Calculated properties

[diffusion Monte Carlo on cohesion (with LDA's fixed nodes)] H2SO4 (C2/c): DMC cohesive energy = 3.86 eV atom⁻¹
[DFT (r2SCAN)] Mn-Be compound MnBe3 (P4/mmm, No. 123): largest atomic magnetic moment = 1.71 μB, saturation magnetization = 0.00 T, absolute spin polarisation at the Fermi level = 0.0 %, energy change from FM to the most stable non-FM ordering = -14 meV per magnetic atom